First-principles data

Crystal; Space group; Functional; Reflectivity (450 nm) [%]; Reflectivity (550 nm) [%]; Reflectivity (633 nm) [%]; Reflectivity (650 nm) [%]
Al9Ag2La3; #71; r2SCAN; 59; 61; 61; 61
GaAg3Ba4; #25; r2SCAN; 37; 49; 57; 59
MgNi2Al9; I41/amd; r2SCAN; 68; 73; 73; 72
Zn2Ag4Y3; #38; r2SCAN; 56; 60; 52; 50